First-principles data

[DFT-r2SCAN] SnTiCo2 (P63/mmc, #194): occupation n_5p per Sn atom = 3.3, centre of gravity of the occupied Sn 5p states with respect to the Fermi energy = -4.03 eV
[DFT-r2SCAN] VEu2SbO7 (Ima2, #46): occupation n_5d per Eu atom = 1.0, centre of gravity of the occupied Eu 5d states with respect to the Fermi energy = -4.66 eV, occupation n_4f per Eu atom = 6.5, centre of gravity of the occupied Eu 4f states with respect to the Fermi energy = -0.95 eV, occupation n_3d per V atom = 3.0, centre of gravity of the occupied V 3d states with respect to the Fermi energy = -3.78 eV
[r2SCAN+U] CuGaCrO4 (C2221): occupation n_3d per Cu atom = 9.2, VBM-referenced center of mass of the occupied Cu 3d partial DOS = -3.66 eV, occupation n_4s per Ga atom = 0.5, VBM-referenced center of mass of the occupied Ga 4s partial DOS = -6.61 eV, occupation n_4p per Ga atom = 0.8, VBM-referenced center of mass of the occupied Ga 4p partial DOS = -4.61 eV
[DFT-r2SCAN] NiZrHfAs (P21/m, #11): occupation n_5d per Hf atom = 3.1, centre of gravity of the occupied Hf 5d states with respect to the Fermi energy = -2.34 eV, occupation n_4d per Zr atom = 3.2, centre of gravity of the occupied Zr 4d states with respect to the Fermi energy = -2.15 eV, occupation n_3d per Ni atom = 8.8, centre of gravity of the occupied Ni 3d states with respect to the Fermi energy = -2.40 eV
[DFT-r2SCAN] Zn2Ba3Si4 (C2/m, #12): occupation n_5p per Ba atom = 6.0, centre of gravity of the occupied Ba 5p states with respect to the Fermi energy = -13.70 eV, occupation n_3d per Zn atom = 10, centre of gravity of the occupied Zn 3d states with respect to the Fermi energy = -7.54 eV, occupation n_3p per Si atom = 3.7, centre of gravity of the occupied Si 3p states with respect to the Fermi energy = -2.46 eV
[DFT-r2SCAN] GaInPt2Mg4 (P-6m2, #187): occupation n_5d per Pt atom = 9.2, centre of gravity of the occupied Pt 5d states with respect to the Fermi energy = -3.55 eV, occupation n_5s per In atom = 1.4, centre of gravity of the occupied In 5s states with respect to the Fermi energy = -6.08 eV, occupation n_5p per In atom = 3.0, centre of gravity of the occupied In 5p states with respect to the Fermi energy = -3.00 eV
[DFT-r2SCAN] Mn2La2Si2N (C2/m, #12): occupation n_3p per Si atom = 3.1, centre of gravity of the occupied Si 3p states with respect to the Fermi energy = -2.57 eV, occupation n_2p per N atom = 4.1, centre of gravity of the occupied N 2p states with respect to the Fermi energy = -3.92 eV
[DFT-r2SCAN] GaIrYLa (Amm2, #38): occupation n_5d per La atom = 2.2, centre of gravity of the occupied La 5d states with respect to the Fermi energy = -2.15 eV, occupation n_4f per La atom = 0.2, centre of gravity of the occupied La 4f states with respect to the Fermi energy = -1.66 eV, occupation n_4d per Y atom = 1.9, centre of gravity of the occupied Y 4d states with respect to the Fermi energy = -2.03 eV
[DFT-r2SCAN] Al4Ni4La3 (I-43m, #217): occupation n_5d per La atom = 2.4, centre of gravity of the occupied La 5d states with respect to the Fermi energy = -2.28 eV, occupation n_4f per La atom = 0.2, centre of gravity of the occupied La 4f states with respect to the Fermi energy = -1.49 eV, occupation n_3d per Ni atom = 8.8, centre of gravity of the occupied Ni 3d states with respect to the Fermi energy = -2.14 eV
[r2SCAN+rVV10] FeMnNiS3 (P21/m, #11): occupation n_3p per S atom = 4.7, centre of gravity of the occupied S 3p states with respect to the Fermi energy = -4.34 eV
[DFT-r2SCAN] Fe2AsS3 (Pm, #6): occupation n_3p per S atom = 4.4, centre of gravity of the occupied S 3p states with respect to the Fermi energy = -4.73 eV
[DFT-r2SCAN] GdZn (Pm-3m): occupation n_5d per Gd atom = 2.7, centre of gravity of the occupied Gd 5d states with respect to the Fermi energy = -1.64 eV, occupation n_4f per Gd atom = 7.0, centre of gravity of the occupied Gd 4f states with respect to the Fermi energy = -5.37 eV, occupation n_3d per Zn atom = 9.9, centre of gravity of the occupied Zn 3d states with respect to the Fermi energy = -7.18 eV
[r2SCAN+rVV10] C9H6BrClO (P21/c): occupation n_2p per C atom = 2.7, VBM-referenced center of mass of the occupied C 2p partial DOS = -4.57 eV, occupation n_1s per H atom = 0.7, VBM-referenced center of mass of the occupied H 1s partial DOS = -5.36 eV, occupation n_2p per O atom = 4.6, VBM-referenced center of mass of the occupied O 2p partial DOS = -3.30 eV
[r2SCAN+rVV10] Bi2In2Cs (I4/mmm, #139): occupation n_5p per Cs atom = 6.0, centre of gravity of the occupied Cs 5p states with respect to the Fermi energy = -10.11 eV, occupation n_5s per In atom = 1.3, centre of gravity of the occupied In 5s states with respect to the Fermi energy = -5.16 eV, occupation n_5p per In atom = 1.7, occupation n_6s per Bi atom = 1.7
[DFT-r2SCAN] Ga2Au6Ge (C2/m, #12): occupation n_5d per Au atom = 9.7, centre of gravity of the occupied Au 5d states with respect to the Fermi energy = -4.67 eV, occupation n_4s per Ga atom = 1.4, centre of gravity of the occupied Ga 4s states with respect to the Fermi energy = -6.47 eV, occupation n_4p per Ga atom = 2.2, centre of gravity of the occupied Ga 4p states with respect to the Fermi energy = -4.35 eV
[DFT-r2SCAN] NpSc5N6 (C2/m, #12): occupation n_3d per Sc atom = 1.4, centre of gravity of the occupied Sc 3d states with respect to the Fermi energy = -3.56 eV, occupation n_6d per Np atom = 1.9, centre of gravity of the occupied Np 6d states with respect to the Fermi energy = -4.34 eV, occupation n_5f per Np atom = 3.8, centre of gravity of the occupied Np 5f states with respect to the Fermi energy = -1.48 eV
[r2SCAN+rVV10] BiAs3 (R-3m): occupation n_6s per Bi atom = 1.9, centre of gravity of the occupied Bi 6s states with respect to the Fermi energy = -11.22 eV, occupation n_6p per Bi atom = 2.7, centre of gravity of the occupied Bi 6p states with respect to the Fermi energy = -3.80 eV, occupation n_4s per As atom = 1.8, centre of gravity of the occupied As 4s states with respect to the Fermi energy = -11.15 eV
[DFT-r2SCAN] Au6AgCu5 (Immm, #71): occupation n_3d per Cu atom = 9.8, centre of gravity of the occupied Cu 3d states with respect to the Fermi energy = -2.47 eV, occupation n_4d per Ag atom = 9.9, centre of gravity of the occupied Ag 4d states with respect to the Fermi energy = -4.86 eV, occupation n_5d per Au atom = 9.8, centre of gravity of the occupied Au 5d states with respect to the Fermi energy = -4.78 eV
[DFT-r2SCAN] Ga2IrLa2 (C2/m, #12): occupation n_4s per Ga atom = 1.2, centre of gravity of the occupied Ga 4s states with respect to the Fermi energy = -6.27 eV, occupation n_4p per Ga atom = 2.0, centre of gravity of the occupied Ga 4p states with respect to the Fermi energy = -2.18 eV
[r2SCAN+U] Mn3OF5 (Cm, #8): occupation n_3d per Mn atom = 5.0, VBM-referenced center of mass of the occupied Mn 3d partial DOS = -3.30 eV, occupation n_2p per O atom = 5.1, VBM-referenced center of mass of the occupied O 2p partial DOS = -3.62 eV, occupation n_2p per F atom = 5.7, VBM-referenced center of mass of the occupied F 2p partial DOS = -5.63 eV
[r2SCAN+rVV10] MnBi3K3Se8 (R-3m, #166): occupation n_3p per K atom = 6.0, VBM-referenced center of mass of the occupied K 3p partial DOS = -13.62 eV, occupation n_6s per Bi atom = 2.0, VBM-referenced center of mass of the occupied Bi 6s partial DOS = -9.97 eV, occupation n_6p per Bi atom = 2.3, occupation n_3d per Mn atom = 5.3
[r2SCAN+rVV10] SnInIBr4 (C2/m, #12): occupation n_5s per In atom = 0.9, VBM-referenced center of mass of the occupied In 5s partial DOS = -6.52 eV, occupation n_5p per In atom = 1.4, occupation n_5s per Sn atom = 1.9, VBM-referenced center of mass of the occupied Sn 5s partial DOS = -4.90 eV, occupation n_5p per Sn atom = 1.5
[r2SCAN+rVV10] Sr11P10 (Immm, #71): occupation n_3p per P atom = 4.5, VBM-referenced center of mass of the occupied P 3p partial DOS = -2.24 eV
[r2SCAN+rVV10] NH4AlI4 (I41/a): occupation n_2p per N atom = 4.2, VBM-referenced center of mass of the occupied N 2p partial DOS = -8.91 eV, occupation n_1s per H atom = 0.5, VBM-referenced center of mass of the occupied H 1s partial DOS = -8.91 eV, occupation n_3p per Al atom = 1.7, VBM-referenced center of mass of the occupied Al 3p partial DOS = -5.26 eV